DFT results

Calculations on a surface Sn atom (bonded to 5 O, and to O of the adsorbate; 1.5 Å below the adsorbate-free surface's top heavy atom; one of 2 alike) beside reacted HCOOH (split into CHO2 (on Sn) and H (on O)) on clean rutile-SnO2(110) slab (at a coverage of 0.78/nm²) with r²SCAN+rVV10 (remark: other products may be lower) yield a min. Sn-O bond distance of 2.05 angstrom, a length of the longest tin–oxygen bond of 2.07 angstrom and a tin–oxygen bond distance to the adsorbate of 2.14 angstrom.